r²SCAN gives AgO$_{3}$Pd$_{2}$ (#164) a modulus of rigidity of 29.9 GPa, an elastic modulus (E) of 81.0 GPa, a transverse contraction ratio of 0.35, a D$_{calc}$ of 7.66 g/cc, a bulk modulus of elasticity of 88.5 GPa and a universal anisotropy of 2.4.

r²SCAN+rVV10 predicts that HfTe2 (P63mc) has a modulus of rigidity of 16.9 GPa, an elastic modulus (E) of 41.9 GPa, a transverse contraction ratio of 0.24, a D$_{calc}$ of 7.65 g/cc, a bulk modulus of elasticity of 24.3 GPa and a universal anisotropy of 2.6.